Calculated properties

We ran ωB97M-V//ωB97X-D3(BJ) on the gas-phase ion-pair formation e⁻ + PtHMe(cod) → PtMe(cod)⁺ + H⁻ + e⁻ (cod: 1,5-cyclooctadiene) (remark: not checked against measurements) and found that its thermochemical threshold Eth(0 K) is 8.64 eV. We ran ωB97M-V//ωB97X-D3(BJ) on the gas-phase dissociative ionization e⁻ + Te(NHMe)(NEtMe) → Te(NEtMe) + NHMe⁺ (rearranged) + 2 e⁻ (remark: not checked against measurements) and found that its thermochemical threshold Eth(0 K) is 7.92 eV. When F-atom loss on electron ionization of gaseous Ta(SiH3)F4 (products: Ta(SiH3)F3⁺ + F + 2 e⁻) is calculated with CCSD(T)//ωB97X-D3(BJ) (remark: not checked against measurements), the thermochemical threshold Eth(0 K) is 13.25 eV. When the gas-phase dissociative ionization e⁻ + InMe(NMe2) → InMe + NMe2⁺ (rearranged) + 2 e⁻ is calculated with B2GP-PLYP-D3(BJ)//ωB97X-D3(BJ) (remark: not checked against measurements), the thermochemical threshold Eth(0 K) is 6.80 eV. When the gas-phase dissociative electron attachment e⁻ + Ti(CH2Ph)Cl3 → TiCl3 + CH2Ph⁻ is calculated with PBE0-D3(BJ)//ωB97X-D3(BJ) (remark: not checked against measurements), the thermochemical threshold Eth(0 K) is 0.97 eV. When the gas-phase dissociative ionization e⁻ + TaO(OH)(OtBu)2 → TaO(OH)(OtBu) + OtBu⁺ (rearranged) + 2 e⁻ is calculated with ωB97M-V//ωB97X-D3(BJ) (remark: not checked against measurements), the thermochemical threshold Eth(0 K) is 11.00 eV. When the gas-phase dissociative electron attachment e⁻ + CoCp(NMe3) → Co(NMe3)⁻ (as loosely held pieces) + Cp is calculated with B2GP-PLYP-D3(BJ)//ωB97X-D3(BJ) (remark: not checked against measurements), the thermochemical threshold Eth(0 K) is 3.49 eV. We ran r2SCAN-D4//ωB97X-D3(BJ) on the gas-phase dissociative ionization e⁻ + Y(NEtMe)2(OH) → Y(NEtMe)2 + OH⁺ + 2 e⁻ (remark: not checked against measurements) and found that its thermochemical threshold Eth(0 K) is 18.24 eV. We ran B2GP-PLYP-D3(BJ)//ωB97X-D3(BJ) on the gas-phase dissociative ionization e⁻ + W(CO)5(NMe3) → W(CO)4(NMe3) + CO⁺ + 2 e⁻ (remark: not checked against measurements) and found that its thermochemical threshold Eth(0 K) is 15.82 eV. When the gas-phase ion-pair formation e⁻ + Nb(tBu)F4 → Nb(tBu)F3⁺ + F⁻ + e⁻ is calculated with B2GP-PLYP-D3(BJ)//ωB97X-D3(BJ) (remark: not checked against measurements), the thermochemical threshold Eth(0 K) is 8.92 eV. When the gas-phase dissociative electron attachment e⁻ + TaCl4(NHMe) → TaCl4⁻ + NHMe is calculated with CCSD(T)//ωB97X-D3(BJ) (remark: not checked against measurements; a ground state's spin is unsure), the thermochemical threshold Eth(0 K) is 1.71 eV. We ran ωB97M-V//ωB97X-D3(BJ) on the gas-phase dissociative ionization e⁻ + NbF4(NEtMe) → NbF3(NEtMe)⁺ + F + 2 e⁻ (remark: not checked against measurements) and found that its thermochemical threshold Eth(0 K) is 12.10 eV. We ran B2GP-PLYP-D3(BJ)//ωB97X-D3(BJ) on the gas-phase dissociative electron attachment e⁻ + ScH(iPr)2 → Sc(iPr)2 + H⁻ (remark: not checked against measurements) and found that its thermochemical threshold Eth(0 K) is 2.72 eV. When the gas-phase dissociative electron attachment e⁻ + LaCl2(NHtBu) → LaCl2 + NHtBu⁻ is calculated with CCSD(T)//ωB97X-D3(BJ) (remark: not checked against measurements), the thermochemical threshold Eth(0 K) is 3.27 eV. We ran ωB97M-V//ωB97X-D3(BJ) on the gas-phase dissociative ionization e⁻ + Cu(nacnac)(CNMe) → Cu(CNMe)⁺ + nacnac + 2 e⁻ (CNMe: methyl isocyanide, nacnac: N,N'-dimethyl-2,4-pentanediiminato) (remark: not checked against measurements) and found that its thermochemical threshold Eth(0 K) is 9.55 eV. We ran CCSD(T)//ωB97X-D3(BJ) on the gas-phase dissociative electron attachment e⁻ + TaMeCl4 → TaCl4 + CH3⁻ (remark: not checked against measurements) and found that its thermochemical threshold Eth(0 K) is 2.28 eV. We ran r2SCAN-D4//ωB97X-D3(BJ) on the gas-phase ion-pair formation e⁻ + SiF2(SMe) → SiF2⁻ + SMe⁺ (rearranged) + e⁻ (remark: not checked against measurements) and found that its thermochemical threshold Eth(0 K) is 9.40 eV. When the gas-phase dissociative ionization e⁻ + Zr(SiMe3)(OMe)3 → Zr(SiMe3)(OMe)2⁺ (rearranged) + OCH3 + 2 e⁻ is calculated with ωB97M-V//ωB97X-D3(BJ) (remark: not checked against measurements), the thermochemical threshold Eth(0 K) is 10.47 eV. We ran r2SCAN-D4//ωB97X-D3(BJ) on the Cl-loss channel forming Mg(NiPr2)⁻ in DEA to gaseous MgCl(NiPr2) (remark: not checked against measurements) and found that its thermochemical threshold Eth(0 K) is 4.00 eV. We ran ωB97M-V//ωB97X-D3(BJ) on the gas-phase dissociative ionization e⁻ + Pt(CO)3(py) → Pt(CO)3 + pyridine⁺ + 2 e⁻ (py: pyridine) (remark: not checked against measurements) and found that its thermochemical threshold Eth(0 K) is 9.41 eV. When the gas-phase dissociative ionization e⁻ + SbMe2(OiPr) → SbMe(OiPr)⁺ + CH3 + 2 e⁻ is calculated with CCSD(T)//ωB97X-D3(BJ) (remark: not checked against measurements), the thermochemical threshold Eth(0 K) is 9.52 eV. We ran PBE0-D3(BJ)//ωB97X-D3(BJ) on dissociative ionization of gaseous W(PF3)4 by electron impact to give W(PF3)3 + PF3⁺ + 2 e⁻ (remark: not checked against measurements) and found that its thermochemical threshold Eth(0 K) is 13.08 eV. When the gas-phase dissociative ionization e⁻ + LaCl3(CO) → LaCl2(CO)⁺ + Cl + 2 e⁻ is calculated with r2SCAN-D4//ωB97X-D3(BJ) (remark: not checked against measurements), the thermochemical threshold Eth(0 K) is 11.15 eV. When the gas-phase dissociative electron attachment e⁻ + V(NtBu)Cl3 → V(NtBu)Cl2⁻ + Cl is calculated with ωB97M-V//ωB97X-D3(BJ) (remark: not checked against measurements), the thermochemical threshold Eth(0 K) is 0.86 eV.